{"formula": "gaseous TeO2Br2⁺", "case": "doublet, cation of: dibromodioxotellurium", "xc": "ωB97X-D3(BJ)", "O–Te–O interatomic angle [deg]": 112}